| Formula | Symmetry | Case | Functional | Remark | Result |
|---|---|---|---|---|---|
| ordered Mg0.25Zn0.75O | Pmn2_1, no. 31 | Tm-for-Zn substitution (Tm_Zn), on the 4b lattice site at 0.25, 0.33, 0.5 | HSE06 | 4f levels left out | transition level above valence band (+1/0) 3.15 eV; transition level below conduction band (+1/0) 0.06 eV |
| Y-Pd-Al compound YPd5Al2 | I4/mmm, no. 139 | single scandium impurity atom | r²SCAN | it replaces Y; with a chemical potential of -2.23 eV for the replaced atom | heat of solution from its element -2.05 eV |
| calcium copper phosphide CaCuP | P6_3/mmc, no. 194 | H interstitial (H_i) | r2SCAN with HSE06 band edges | - | transition level above valence band (0/-1) 0.01 eV; transition level below conduction band (0/-1) 0.40 eV |
| SrBi6O4(PO4)4 | P-1, no. 2 | O monovacancy (V_O), most favourable growth environment for this defect, position 2i, (x, y, z) = (0.32, 0.91, 0.9) | r2SCAN with HSE06 band edges | further charges may be stable | formation energy with Fermi level in mid gap 1.06 eV |
| Be2PN3 | Cmc2_1, no. 36 | Sc-for-Be substitution (Sc_Be) | HSE06 | - | transition level above valence band (+1/0) 5.00 eV; transition level below conduction band (+1/0) 1.32 eV; transition level above valence band (0/-1) 5.09 eV; transition level below conduction band (0/-1) 1.24 eV |
| (1 1 1)-oriented rock-salt SnSb surface | Fm-3m, no. 225 | outermost layer Sb, subsurface Sn and, on the other side, outermost layer Sn, subsurface Sb | r2SCAN+rVV10 | - | mean surface energy 0.70 J/m²; mean tensile surface stress averaged over directions 1.4 N/m |
| CoSbS | P213 | (110) surface, ending in 2 Sb over CoSbS, from the bulk band edges | HSE06 | - | ionization energy 4.99 eV |
| ordered Hf0.5Zr0.5O2 | Pc, no. 7 | Si–vacancy complex (Si_Hf–V_Hf), long-range-ordered alloy | HSE06 | the host may rearrange around Si_Hf–v_Hf(-1) | net spin moment (charge -1) 1 μB |
| yttrium ruthenium rhodium boride YRu2RhB2 | Cmmm, no. 65 | (0 0 1) surface plane, outermost layer half a plane of YB2, subsurface Ru2Rh | r²SCAN | - | outer atoms move out from slab middle (B) -0.29 Å; outer atoms move out from slab middle (Y) 0.03 Å |
| sapphire (Al2O3) | - | Ti–H complex (Ti_Al–H_i) | HSE06 | shallow levels aren't counted | highest stable charge 2 e; lowest stable charge -2 e |
| potassium yttrium oxide KYO2 | R-3m, no. 166 | (0001) surface plane, outermost layer half a plane of K, subsurface O | r²SCAN | The ionisation energy lies outside the usual range, so it may be wrong | tensile surface stress averaged over directions -0.1 N/m |
| (0 0 1)-oriented tetragonal Sr2FeReO6 surface | - | outermost layer half a plane of Sr2O2, subsurface FeReO4 | r²SCAN | - | moment within spheres of topmost atoms (Re) 0.51 μB; moment within spheres of topmost atoms (Fe) 3.44 μB |